Calculated properties

1. MgSe in I4/mcm: r²SCAN magnetic moment 0.00 μB/atom
2. SrErAgSi3 in No. 69: r²SCAN (remark: 4f moments left out) magnetic moment 0.00 μB/atom
3. HgAs2S4 in No. 5: r²SCAN magnetic moment 0.00 μB/atom
4. Hf5TiN5 in No. 12: r²SCAN magnetic moment 0.00 μB/atom
5. Mn2NbAl in Fm-3m: PBEsol magnetic moment 0.50 μB/atom
6. Bi2Co2O5 in No. 139: r2SCAN+U+rVV10 magnetic moment 0.00 μB/atom
7. Sr6ZrTi3Tc2O18 in No. 14: r2SCAN+U magnetic moment 0.00 μB/atom
8. KBe16Sb5O28 in No. 35: r²SCAN magnetic moment 0.00 μB/atom
9. ZrAsSe in No. 71: r2SCAN+D4 magnetic moment 0.00 μB/atom
10. Ta3V in No. 58: r²SCAN (remark: the magnetic order is undecided) magnetic moment 0.00 μB/atom
11. NaBaMnRuO6 in No. 216: r²SCAN magnetic moment 0.01 μB/atom
12. YScMnNiIr in No. 62: r²SCAN magnetic moment 0.00 μB/atom